Simulation summary

We ran r2SCAN on r2SCAN+rVV10 geometries on a free-standing (110) film of 6 cation layers cut from tetragonal (P42/nmc) ZrO2 (indexed on a 3.6 × 3.6 × 5.2 Å cell, with 1 HF taken up on each face per 26 Å² cell) (remark: not checked against measurements; it may have no barrier to the lower form; only metastable) and found that its surface energy γ (mean of both faces, relative to the crystal and free HF at 0 K) is 0.48 J/m², its excess energy over the bulk monoclinic (P21/c) polymorph and free HF molecules at 0 K is 212.8 meV per cation and its E$_{ads}$ per HF on the clean slab (negative if exothermic) is -2.296 eV.
When Sb-doped 4H-SiC (P6₃mc, 1.3×10²¹ cm⁻³, 2.78% of Si sites substituted) (periodic neutral impurity centers of 3m symmetry, pseudo-cubic site with a first shell of 4 C, pristine r2SCAN lattice vectors, non-SOC calculation) is calculated with HSE06 on r2SCAN geometries (remark: not checked against measurements; another form is close in energy, and other methods may prefer it), the electron–dopant scattering potential (rms matrix element × cell volume) for states 0.79 Å⁻¹ apart and 0.40 eV from the band edge is 9 eV Å³.
When the reaction H* + H* → H2(g) (recombinative desorption) at the two atoms of one dimer (Si-H and Si-H) on Si(001)-2×1 surface with a single subsurface Ga atom beneath the reactive site, otherwise clean (2.36 nm² supercell) is calculated with rev-vdW-DF2//r2SCAN+rVV10 (remark: r2SCAN+rVV10 missed its lab check on barriers), the reaction barrier is 2.36 eV and the E$_{a}$,rev (from adsorbed products) is 0.65 eV.
When an O atom (bonded to 2 In and 1 Ga; 2.67 Å from the defect) at interstitial H (charge -1; as H on metal; nearest metals Ga at 1.5 Å, Ga at 2.5 Å, In at 2.6 Å, In at 3.0 Å and In at 3.1 Å) in a-InGaZnO (In:Ga:Zn = 2:2:1) is calculated with r²SCAN (remark: not checked against measurements; a learned potential made the glass; usually not the lowest form at this charge; includes a lasting rearrangement of the glass; without the cell's charged background, about 0.2 eV higher per unit of positive charge; with the core hole its sign may differ), the ΔE$_{B}$(O 1s, initial state) with respect to the pristine-film O average is -0.22 eV and the defect-induced initial-state shift in the O 1s binding energy of the same atom is -0.07 eV.
When nitrogen incorporated in place of oxygen in the amorphous InGaZnO$_{4}$ network (E$_{F}$ = E$_{C}$, with ½N$_{2}$ and ½O$_{2}$ as reference states) is calculated with HSE06 (relaxed in HSE06) (remark: a learned potential made the glass; not checked against measurements, and a related check on crystals missed), the σ(E$_{f}$) over sites, q = +1 is 0.41 eV, the σ(E$_{f}$) over sites, q = 0 is 0.21 eV and the σ(E$_{f}$) over sites, q = -1 is 0.21 eV.
We ran r2SCAN ΔSCF on r2SCAN+rVV10 geometries on a surface N atom (bonded to 2 Si, and to Al of the adsorbate; 0.4 Å below the adsorbate-free surface's top heavy atom; one of 3 alike) beside reacted AlCl3 (split into Al (on N) and 3 × Cl (on Si)) on clean β-Si$_{3}$N$_{4}$(0001) slab (surface coverage 0.67 nm⁻²) (remark: its lab check passed, but had no case like this; the surface is metastable, as it has a lower form; other products may be lower) and found that its BE(N 1s) relative to E$_{vac}$ of the surface prior to adsorption (single-line experimental calibration) is 402.49 eV, its nitrogen 1s core-electron binding energy shift (ΔCEBE) from the same level in the substrate is -0.15 eV, its initial-state N 1s chemical shift referenced to the substrate signal is -0.15 eV and its core-hole screening contribution to the N 1s BE shift relative to the substrate signal is 0.00 eV.
We ran r2SCAN+rVV10 on tetragonal (P42/nmc) ZrO2 with Sc on 6.25% of the cation sites and compensating vacancies on 1.56% of the O sites (clamped to the polar phase's (001) plane at -3% biaxial strain, in its own lowest orientation, one quasi-random Zr30Sc2O63 cell) and found that its mean net Bader charge of Sc is 2.12 e, its mean net Bader charge of Zr is 2.69 e and its mean net Bader charge of O is -1.35 e.
When the reaction cyclo[C(CHCH3)CHCHCHCH]* + O* → cyclo[C(CHCH2)CHCHCHCH]* + OH* on Ru(0001) is calculated with RPBE//rev-vdW-DF2 (remark: not checked against measurements), the Δ$_{r}$E for separately adsorbed species is 0.49 eV.